First-principles data

the monoclinic CoNiRu (100) surface [#12] (20.9 Å thick layer) was studied in HSE06 (remark: doubtful: it includes the strain energy of another functional's geometry), where its γ_surf equals 1.8 J m-2. the tetragonal Bi2NiZr4 (101) surface [#140] (9.2 Å thick layer) was studied in r2SCAN+rVV10 (remark: doubtful: it includes the strain energy of another functional's geometry), where its γ_surf equals 1.6 J m-2. Within HISS, the orthorhombic Al2AsInSb2 (010) surface [#44] (12.9 Å thick layer) (remark: doubtful: it includes the strain energy of another functional's geometry) is found to have a γ_surf of 0.7 J m-2. Within PBEsol, the tetragonal Ga3Nb4V (101) surface [#140] (11.1 Å thick layer) is found to have a γ_surf of 2.4 J m-2. Within r2SCAN, the tetragonal CuRhScSi2 (100) surface [#119] (7.7 Å thick layer) is found to have a γ_surf of 1.8 J m-2. Within WC, the cubic AlCaF6 (001) surface [#225] (4.0 Å thick layer) (remark: doubtful: it includes the strain energy of another functional's geometry) is found to have a γ_surf of 0.3 J m-2. Within r2SCAN+rVV10, the (100) surface of ReCr2O6 [P42/mnm] (9.0 Å film) (remark: doubtful: it includes the strain energy of another functional's geometry) is found to have a γ_surf of 2.0 J m-2. the monoclinic C6Nb2Ta3V (010) surface [#12] (14.0 Å thick layer) was studied in HSE06 (remark: doubtful: it includes the strain energy of another functional's geometry), where its γ_surf equals 3.4 J m-2. Within r2SCAN, the tetragonal Br5InTl4 (110) surface [#87] (22.0 Å thick layer) is found to have a γ_surf of 0.1 J m-2. Within r2SCAN, the orthorhombic Ag4Zn3Zr2 (001) surface [#69] (6.7 Å thick layer) is found to have a γ_surf of 1.2 J m-2. the tetragonal AlInN4Sc2 (110) surface [#123] (4.4 Å thick layer) was studied in r2SCAN+D3(BJ)-ATM, where its γ_surf equals 1.3 J m-2. Within OFR2, the orthorhombic Ag2AlSc2 (110) surface [#65] (8.4 Å thick layer) (remark: doubtful: it includes the strain energy of another functional's geometry) is found to have a γ_surf of 1.5 J m-2. Within PBEsol, the (10-10) surface of delafossite AgInO2 [R-3m] (4.7 Å film) is found to have a γ_surf of 1.5 J m-2. Within r2SCAN+SOC, the hexagonal As2La2Rh (11-20) surface [#194] (8.5 Å thick layer) (remark: doubtful: it includes the strain energy of another functional's geometry) is found to have a γ_surf of 1.2 J m-2. The (10-10) surface of CoSnF6 [R-3] (7.6 Å film) was studied in r2SCAN, where its γ_surf equals 0.8 J m-2. the tetragonal Ru3ScTi2 (110) surface [#123] (8.7 Å thick layer) was studied in PBEsol, where its γ_surf equals 2.6 J m-2. Within PBEsol, the hexagonal CoNbRu (10-10) surface [#194] (14.5 Å thick layer) is found to have a γ_surf of 2.8 J m-2. the trigonal NiPt2Ru3 (11-20) surface [#156] (4.1 Å thick layer) was studied in SevenNet-l3i5 (machine-learned potential), where its γ_surf equals 2.1 J m-2. Within PBEsol, the cubic NbSnTiV (110) surface [#216] (4.5 Å thick layer) is found to have a γ_surf of 1.8 J m-2. the orthorhombic Ge6MoV2 (001) surface [#21] (13.2 Å thick layer) was studied in HSE12s (remark: doubtful: it includes the strain energy of another functional's geometry), where its γ_surf equals 0.6 J m-2. The (100) surface of Ag8In [I4/mmm] (13.0 Å film) was studied in HSE06 (remark: doubtful: it includes the strain energy of another functional's geometry), where its γ_surf equals 0.9 J m-2. the tetragonal AgPd2W (110) surface [#123] (7.9 Å thick layer) was studied in r2SCAN+D3(BJ)-ATM, where its γ_surf equals 2.2 J m-2. Within PBEsol, the rhombohedral GaSe2Y (11-20) surface [#166] (10.1 Å thick layer) is found to have a γ_surf of 0.7 J m-2. the monoclinic Bi2Ir (001) surface [#12] (11.4 Å thick layer) was studied in MACE-MPA-0 (machine-learned potential), where its γ_surf equals 0.4 J m-2. The (0001) surface of YF3 [P-3c1] (3.5 Å film) was studied in HSE06, where its γ_surf equals 0.5 J m-2. Within PBEsol, the orthorhombic Hf4Sc3Zr4 (001) surface [#71] (17.4 Å thick layer) is found to have a γ_surf of 2.0 J m-2. The (10-11) surface of Rh2Co3 [R-3m] (11.2 Å film) was studied in optPBE-vdW (remark: doubtful: it includes the strain energy of another functional's geometry), where its γ_surf equals 2.3 J m-2. Within PBEsol, the tetragonal PdRu4Si5 (110) surface [#123] (4.1 Å thick layer) is found to have a γ_surf of 1.7 J m-2. the tetragonal Mg2STe (110) surface [#122] (6.4 Å thick layer) was studied in MS1, where its γ_surf equals 0.5 J m-2. Within PBEsol, the tetragonal Ir2Rh (100) surface [#139] (4.0 Å thick layer) is found to have a γ_surf of 3.2 J m-2. Within PBEsol, the tetragonal GaInNa2Se4 (100) surface [#82] (13.4 Å thick layer) is found to have a γ_surf of 0.4 J m-2. Within PBEsol, the D4 silver antimony telluride (110) surface (6.0 Å thick layer) is found to have a γ_surf of 0.3 J m-2.